Computed values

Q: What does PBEsol give for magnesite (MgCO3) (R-3c)?
A: The average electron effective mass is 1.18 m_0.

Q: What does TPSS give for AlBN2 (P-4m2) (+4.5% shear strain between [001] and [100])?
A: The average electron effective mass is 0.41 m_0.

Q: What does GLLB-SC give for Mg4Te3Se (Cm, no. 8)?
A: The average electron effective mass is 0.27 m_0.

Q: What does PBEsol give for rock-salt SrTe?
A: The average electron effective mass is 0.33 m_0.

Q: What does PBE give for CsK3F4 (Pm-3m, no. 221)?
A: The average electron effective mass is 0.52 m_0.

Q: What does PBEsol give for GaAlSb2 (P-4m2, no. 115)?
A: The average electron effective mass is 0.11 m_0.

Q: What does PBEsol give for zinc-blende BP (-0.75% biaxial strain in the (110) plane)?
A: The average electron effective mass is 0.32 m_0.
When unstrained BP (zincblende, F-43m) is measured, the electron mass is 0.67 m_e (300 K).

Task: estimate the PBEsol result for In3GaP4 (P-4m2, no. 115).
Answer: average electron effective mass 0.06 m_0

Task: estimate the r²SCAN+rVV10 result for B1 CaS.
Answer: average electron effective mass 0.42 m_0

Task: estimate the WC result for CaMg2As2 (P-3m1, no. 164) (on the lattice of CaMg2Sb2).
Answer: average electron effective mass 0.07 m_0

Q: What does RPBE give for CaF2 (Fm-3m)?
A: The average electron effective mass is 0.56 m_0.

Task: estimate the LDA result for CdCN2 (R-3m, no. 166).
Answer: average electron effective mass 0.68 m_0

Task: estimate the PBEsol result for rhombohedral NaNbO3 (R3c, no. 161) (remark: doubtful).
Answer: average electron effective mass 0.83 m_0

Q: What does revPBE+D3(BJ) give for 3C-SiC (F-43m, no. 216) (-2% uniaxial strain along [110])?
A: The average electron effective mass is 0.29 m_0.
Experimentally, unstrained SiC (zincblende, F-43m) has an electron mass of 0.31 m_e.

Q: What does PBEsol give for pyrite FeS2?
A: The average electron effective mass is 0.34 m_0.

Task: estimate the PBEsol result for ScInN2 (R-3m, no. 166) (+1.8% shear strain between [0001] and [1-100]).
Answer: average electron effective mass 0.70 m_0

Q: What does PBEsol give for Al2GaN3 (I4/mmm, no. 139) (on the lattice of Sc2GaN3) (remark: doubtful)?
A: The average electron effective mass is 0.35 m_0.

Task: estimate the LDA result for Ca2ZnN2 (I4/mmm, no. 139) (+1.6% biaxial strain in the (001) plane).
Answer: average electron effective mass 1.29 m_0

Task: estimate the TPSS result for MgZn2Se3 (I-4m2, no. 119).
Answer: average electron effective mass 0.14 m_0

Q: What does PBEsol give for SnSiO4 (I-4, no. 82)?
A: The average electron effective mass is 0.60 m_0.

Task: estimate the r²SCAN+D3(BJ) result for CaBe2As2 (P-3m1, no. 164).
Answer: average electron effective mass 0.39 m_0

Task: estimate the PBE+D3(BJ) result for zinc-blende InP (F-43m) (+2.4% uniaxial strain along [111], other dimensions held).
Answer: average electron effective mass 0.04 m_0
In the lab, unstrained InP (F-43m) shows an electron mass of 0.08 m_e (300 K).

Q: What does PBEsol give for ZnO (F-43m, no. 216)?
A: The average electron effective mass is 0.12 m_0.
In experiments on ZnO (wurtzite, P63mc), the electron mass is 0.28 m_e (isotropic).

Task: estimate the LDA result for matlockite-type SrFI.
Answer: average electron effective mass 0.49 m_0